Calculated properties

RhCaSi (P4/nmm) by LAK => electronic density of states near the Fermi level (within about 0.4 eV) 0.483 states/eV per atom
AlSe (aluminium monoselenide) (Fm-3m) by r2SCAN => electronic density of states near the Fermi level (within about 0.4 eV) 0.389 states/eV per atom
Au4In4SnBi (P3m1), 2 + 2 superlattice by r2SCAN (remark: doubtful: differences from other cells or methods may come from unequal k-meshes, smearings or other settings) => electronic density of states near the Fermi level (within about 0.4 eV) 0.416 states/eV per atom
FeCoPt2Ni2 (P-6m2), 2 + 2 superlattice by r2SCAN => electronic density of states near the Fermi level (within about 0.4 eV) 0.768 states/eV per atom, spin polarization near E<sub>F</sub> -61.81 %, maximum site-projected spin moment 3.293 μB
AlB2-type yttrium diboride by optB88-vdW => electronic density of states near the Fermi level (within about 0.4 eV) 0.335 states/eV per atom
NbCu2Al (P4/mmm) by WC => electronic density of states near the Fermi level (within about 0.4 eV) 0.533 states/eV per atom
Pt<sub>3</sub>Nb (I4/mmm) by LDA => electronic density of states near the Fermi level (within about 0.4 eV) 0.577 states/eV per atom
Pd3Al (Pm-3m) by LDA => electronic density of states near the Fermi level (within about 0.4 eV) 0.733 states/eV per atom
Al<sub>4</sub>Y<sub>6</sub>CdMg (P4/mmm), SL with (m, n) = (1, 1) by r2SCAN+SOC => electronic density of states near the Fermi level (within about 0.4 eV) 0.512 states/eV per atom
InAu<sub>6</sub>Ag (P-6m2) by PBEsol (remark: doubtful: the k-mesh, or the interpolation on it, may be too coarse) => electronic density of states near the Fermi level (within about 0.4 eV) 0.273 states/eV per atom
HfZrCuAgSn<sub>4</sub> (Pmm2, No. 25), superlattice with a 1 + 1 repeat by optB88-vdW => electronic density of states near the Fermi level (within about 0.4 eV) 0.439 states/eV per atom
cubic perovskite NbBaO<sub>3</sub> by rSCAN => electronic density of states near the Fermi level (within about 0.4 eV) 0.253 states/eV per atom
AgO (argentic oxide) (C2/m) by r2SCAN+D3(BJ) => electronic density of states near the Fermi level (within about 0.4 eV) 0.379 states/eV per atom
In<sub>2</sub>Rh (Fm-3m) by LDA => electronic density of states near the Fermi level (within about 0.4 eV) 0.512 states/eV per atom
Mg2CoCd3 (R-3m) by r2SCAN => electronic density of states near the Fermi level (within about 0.4 eV) 0.389 states/eV per atom, spin polarization near E<sub>F</sub> -37.56 %, maximum site-projected spin moment 1.847 μB
L12 Pt3Ag (Pm-3m) by HSE06 => electronic density of states near the Fermi level (within about 0.4 eV) 0.580 states/eV per atom
MgCa<sub>3</sub>N (Pm-3m) by PBEsol => electronic density of states near the Fermi level (within about 0.4 eV) 0.692 states/eV per atom, G<sub>H</sub> 31.04 GPa, VRH Young's modulus 75.79 GPa, second-order elastic constant C<sub>11</sub> 82.15 GPa, second-order elastic constant C<sub>12</sub> 26.74 GPa, second-order elastic constant C<sub>44</sub> 33.49 GPa
Al<sub>2</sub>Cu<sub>2</sub>Ni<sub>2</sub>ZrHf (P-3m1), SL with (m, n) = (2, 2) by HSE06 => electronic density of states near the Fermi level (within about 0.4 eV) 0.362 states/eV per atom
TaNbN2 (Pbcm), 2 + 2 superlattice by r2SCAN-L => electronic density of states near the Fermi level (within about 0.4 eV) 0.189 states/eV per atom
B2 AlPt (Pm-3m) by SCAN => electronic density of states near the Fermi level (within about 0.4 eV) 0.316 states/eV per atom
GaYGe<sub>2</sub> (P4/mmm) by PBEsol => electronic density of states near the Fermi level (within about 0.4 eV) 0.370 states/eV per atom, G<sub>H</sub> 37.25 GPa, VRH Young's modulus 96.86 GPa, second-order elastic constant C<sub>11</sub> 119.8 GPa, second-order elastic constant C<sub>12</sub> 60.60 GPa, second-order elastic constant C<sub>13</sub> 64.11 GPa
V<sub>2</sub>TaZrGeSi (P4mm), SL with (m, n) = (1, 1) by PBEsol => electronic density of states near the Fermi level (within about 0.4 eV) 0.487 states/eV per atom
SnHf<sub>2</sub> (I4/mmm) by HSEsol => electronic density of states near the Fermi level (within about 0.4 eV) 0.393 states/eV per atom
Mo<sub>6</sub>NbTa (P4/mmm), SL with (m, n) = (1, 1) by PBEsol => electronic density of states near the Fermi level (within about 0.4 eV) 0.520 states/eV per atom
Ti6GeSb (Amm2), 1 + 1 superlattice by WC => electronic density of states near the Fermi level (within about 0.4 eV) 1.004 states/eV per atom
Sn<sub>2</sub>Ni<sub>2</sub>La<sub>2</sub>SiGe (Amm2), SL with (m, n) = (1, 1) by LDA => electronic density of states near the Fermi level (within about 0.4 eV) 0.429 states/eV per atom
Ni<sub>3</sub>Co<sub>3</sub>Ir<sub>2</sub> (Pmn2<sub>1</sub>), SL with (m, n) = (2, 2) by r2SCAN => electronic density of states near the Fermi level (within about 0.4 eV) 0.931 states/eV per atom, spin polarization near E<sub>F</sub> -46.42 %, maximum site-projected spin moment 2.038 μB
IrGe (Pnma) by r2SCAN => electronic density of states near the Fermi level (within about 0.4 eV) 0.487 states/eV per atom
VLaN<sub>2</sub> (P4/mmm) by LDA => electronic density of states near the Fermi level (within about 0.4 eV) 0.456 states/eV per atom
LiCo<sub>2</sub>Ge (Fm-3m) by HSE03 (remark: doubtful: the average over energy may be far from the value at the Fermi level itself, and can even change the other way) => electronic density of states near the Fermi level (within about 0.4 eV) 0.278 states/eV per atom
MoTaTi<sub>2</sub>GeSi (P4mm), SL with (m, n) = (1, 1) by vdW-DF3-opt2 => electronic density of states near the Fermi level (within about 0.4 eV) 0.688 states/eV per atom
Y3Ru2Cd (P4/mmm) by MS1 (remark: doubtful: the average over energy may be far from the value at the Fermi level itself, and can even change the other way) => electronic density of states near the Fermi level (within about 0.4 eV) 0.564 states/eV per atom